AM05 run on V2ZnN (P63/mmc), (10-10) surface, 12.4 Å film (remark: doubtful: it includes the strain energy of another functional's geometry) finished: surface energy = 2.9 J m⁻²
HSE run on InAuTi4C2 (P-6m2), Pb(In), 1 out of 4 finished: near-Fermi-level density of states (DOS, window half-width ≈ 0.4 eV) = 0.432 states/eV per atom
GGA-PBEsol run on Ti2MoCo6Ni3 (R3m), neutral Mo-on-Co antisite (next to 6 Co, 1 Mo, 2 Ni and 3 Ti), 36-atom cell finished: average outward breathing displacement of the defect's nearest neighbours = 0.054 angstrom, max. displacement of host atoms = 0.134 angstrom
GGA-PBEsol run on Ni5Co2Fe3 (P3m1), Cu(Ni) (site 5 of 5), x_Cu = 5% finished: near-Fermi-level density of states (DOS, window half-width ≈ 0.4 eV) = 1.297 states/eV per atom, spin polarisation of the electronic states near the Fermi level = -33.92 %, total magnetic moment per cell = 52.6 Bohr magnetons, highest spin moment of any atom = 2.382 Bohr magnetons
HSE run on (11-20) Co3Ru surface (P-6m2), 5.1 Å thick layer finished: near-Fermi-level density of states (DOS, window half-width ≈ 0.2 eV) = 0.348 states/eV per atom, spin polarisation of the electronic states near the Fermi level = -22.68 %, highest spin moment of any atom = 2.183 Bohr magnetons
GGA-PBEsol run on Ga3Rh4Sc (R-3m) finished: near-Fermi-level density of states (DOS, window half-width ≈ 0.4 eV) = 0.334 states/eV per atom
HSE run on wurtzite AlN, Cr(Al), 1 out of 36 (remark: doubtful: it includes the strain energy of another functional's geometry) finished: ΔE_sub = 3.6 eV
HSE run on Fr4AuBr3 (Cmmm), Ag substituting for Au, 1 in 4 finished: ΔE_sub = 0.8 eV
PET-MAD-S 1.6 (machine-learned potential) run on Mg3Ag4Al (R-3m), neutral Ag vacancy (14-fold site), 32-atom cell, from the pure elements finished: E_f = 0.7 eV
MACE-MPA-0 (machine-learned potential) run on (110) Cu4Ni5Co surface (P4/mmm), 3.5 Å thick layer finished: surface energy = 1.9 J m⁻²
HSE run on Ce2In (P63/mmc) finished: near-Fermi-level density of states (DOS, window half-width ≈ 0.2 eV) = 0.491 states/eV per atom, spin polarisation of the electronic states near the Fermi level = 38.28 %, highest spin moment of any atom = 1.318 Bohr magnetons
WC run on ZrTi5C6 (C2/m), B substituting for C (site 1 of 2), 1 in 18 finished: near-Fermi-level density of states (DOS, window half-width ≈ 0.4 eV) = 0.183 states/eV per atom
PET-OMat-S (machine-learned potential) run on Ag2Cu4Al (R3m) finished: G_Hill = 28.56 GPa, aggregate Young's modulus Y (VRH) = 78.99 GPa, stiffness matrix element C11 = 158.7 GPa, stiffness matrix element C12 = 89.91 GPa, stiffness matrix element C13 = 84.21 GPa, stiffness matrix element C33 = 180.9 GPa
GGA-PBEsol run on CuPt6Sb (P4/mmm), Rh(Pt) (next to 4 Cu and 8 Pt), 1 out of 24 finished: near-Fermi-level density of states (DOS, window half-width ≈ 0.4 eV) = 0.748 states/eV per atom
PET-MAD-S 1.6 (machine-learned potential) run on CsGeSbBr6 (P312) finished: B0 = 16 GPa
HSE run on GaZnAg3Mg (P21/m), neutral Zn(Ga), 36 atoms/cell finished: near-Fermi-level density of states (DOS, window half-width ≈ 0.4 eV) = 0.233 states/eV per atom
SCAN run on Pt3PdTe7Se (P1) (remark: doubtful: it includes the strain energy of another functional's geometry) finished: formation energy per atom = -0.3 eV/atom
r²SCAN+D3(BJ) run on (100) VNbB surface (I4/mmm), 6.6 Å thick layer finished: work function Φ = 3.9 eV
GGA-PBEsol run on Nb2Rh (I4/mcm) finished: stiffness matrix element C33 = 374.5 GPa, stiffness matrix element C44 = 67.27 GPa, polycrystalline Poisson's ratio ν (Hill average) = 0.361, aggregate compressional wave velocity VP = 5.678 km s⁻¹, S-wave velocity of the polycrystalline material = 2.645 km s⁻¹, Debye characteristic temperature from elastic data = 346.8 K
SevenNet-l3i5+D3(BJ) (machine-learned potential) run on ordered MoS1.4Se0.2Te0.4 (Cm) finished: cell volume per atom = 19 Å³ per atom
AM05 run on WZrN (P4/nmm), P(N), 1 out of 8 finished: near-Fermi-level density of states (DOS, window half-width ≈ 0.4 eV) = 0.849 states/eV per atom
TM run on Mo2V3ZrN6 (P3m1) finished: near-Fermi-level density of states (DOS, window half-width ≈ 0.4 eV) = 0.521 states/eV per atom
r²SCAN+rVV10 run on (110) HgMnK2Cl6 surface (P-1), 10.8 Å thick layer (remark: not the ground state) finished: total magnetic moment per atom = 0.5 μ_B/atom
HSE run on PtNiLa2O6 (C2/m), Cu(Ni), 1 out of 4 (remark: not the ground state) finished: theoretical E_gap (HOMO-LUMO) = 2.117 eV, total magnetic moment per cell = 7 Bohr magnetons, highest spin moment of any atom = 1.724 Bohr magnetons